First-principles data

At the r2SCAN+D3(BJ) level, tetragonal YPdBC (P4/nmm) shows a density of states within about 0.2 eV of the Fermi level of 0.190 states/eV per atom.
According to DFT (PBEsol), cubic NiSi2 (Fm-3m) has a density of states within about 0.2 eV of the Fermi level of 0.298 states/eV per atom and a mean Fermi velocity of 6.563 10⁵ m/s.
According to r2SCAN+SOC, tetragonal MoB has a density of states within about 0.2 eV of the Fermi level of 0.321 states/eV per atom.
At the HSE06 hybrid DFT level, Ba3Sr (P-6m2) shows a density of states within about 0.2 eV of the Fermi level of 1.254 states/eV per atom and a mean Fermi velocity of 2.356 10⁵ m/s.
At the r2SCAN meta-GGA level, monoclinic Ba3TcO6(010) (C2/m) (film thickness 9.0 Å) shows a density of states within about 0.2 eV of the Fermi level of 0.568 states/eV per atom.
According to AM05, tetragonal Ti3Au5(110) (P4/mmm) (film thickness 12.0 Å) has a density of states within about 0.2 eV of the Fermi level of 0.931 states/eV per atom, a spin polarisation near the Fermi level of 17.14 % and a largest spin moment on one atom of 1.082 μB.
According to r2SCAN meta-GGA, the (101) surface of V5GaGe2 (I4/mcm) (4.3 Å film) has a density of states within about 0.2 eV of the Fermi level of 0.949 states/eV per atom.
According to r2SCAN meta-GGA, tetragonal WMoCr(100) (P4/nmm) (film thickness 4.6 Å) (remark: doubtful) has a density of states within about 0.2 eV of the Fermi level of 1.012 states/eV per atom.
According to HSE06 hybrid DFT, rhombohedral AgCu8(10-11) (R-3) (film thickness 7.6 Å) has a density of states within about 0.2 eV of the Fermi level of 0.251 states/eV per atom.
According to v2-sregTM, tetragonal CaLaSe2(001) (I4_1/amd) (film thickness 17.8 Å) (remark: doubtful: the k-mesh, or the interpolation on it, may be too coarse) has a density of states within about 0.2 eV of the Fermi level of 0.345 states/eV per atom.
At the HSE06 hybrid DFT level, hexagonal MnCuGa(11-20) (P-6m2) (film thickness 6.1 Å) shows a density of states within about 0.2 eV of the Fermi level of 0.242 states/eV per atom, a spin polarisation near the Fermi level of 7.76 % and a largest spin moment on one atom of 4.198 μB.
According to HSE06 hybrid DFT, tetragonal ScNi2Al2(100) (P4/nmm) (film thickness 7.6 Å) has a density of states within about 0.2 eV of the Fermi level of 0.354 states/eV per atom.